Computed values

* Pt2Mo-type VNi<sub>2</sub>, (010)-plane biaxial strain: -1.6%: MACE-MPA-0 (machine-learned potential) energy relative to the unstrained cell 4.054 meV/atom, mean in-plane stress, positive in tension -3.656 GPa